DFT results

Task: estimate the BEEF-vdW result for a Ni substitutional on Pt (5-fold site) in tetragonal SrPt3Ga4 in P4/mmm (8.33% Ni-doped).
Answer: density of states within about 0.4 eV of the Fermi level 0.456 states/eV per atom